First-principles data

Q: What does r²SCAN+U give for K2SrV3F12 [C2/m]?
A: The formation enthalpy is -3.3 eV/atom.

Q: What does r²SCAN give for Sc3Rh2In3 intermetallic [#189]?
A: The formation enthalpy is -0.8 eV/atom.